Calculated properties

Formula	System	Theory	Remark	Dissociation energy at 0 K [eV]
the gas-phase dissociation IrOCl4 → IrCl4 + O	-	ωB97M-V//ωB97X-D3(BJ)	not checked against measurements	2.87
gas-phase dissociation AlMe2(SMe) → AlMe(SMe) + CH3	-	ωB97M-V//ωB97X-D3(BJ)	not checked against measurements	3.60
the gas-phase dissociation Ni(CO)3(N2) → Ni(CO)3 + N2	-	PBE0-D3(BJ)//ωB97X-D3(BJ)	not checked against measurements	0.28
the gas-phase dissociation TiH2Cl2 → TiHCl2 + H	-	B2GP-PLYP-D3(BJ)//ωB97X-D3(BJ)	not checked against measurements	2.21
the gas-phase dissociation SiH(NsBu2) → Si(NsBu2) + H	-	ωB97M-V//ωB97X-D3(BJ)	not checked against measurements	3.30
gas-phase dissociation Fe(CO)3(SMe2) → Fe(CO)2(SMe2) + CO	-	PBE0-D3(BJ)//ωB97X-D3(BJ)	not checked against measurements; a ground state's spin is unsure	1.57
gas-phase dissociation La(vinyl)Cl2 → LaCl2 + C2H3	-	CCSD(T)//ωB97X-D3(BJ)	not checked against measurements	3.45
gas-phase dissociation Htriaz → triaz + H	parent molecule: 1,3-diisopropyltriazene, triaz: the neutral radical of the 1,3-diisopropyltriazenido ligand	ωB97M-V//ωB97X-D3(BJ)	not checked against measurements	3.92